DFT results

Ag2Pd5Ta (I4/mmm) | r2SCAN | Im ε_inter at ħω = 3 eV: 19 | Im ε_inter at ħω = 5 eV: 6.3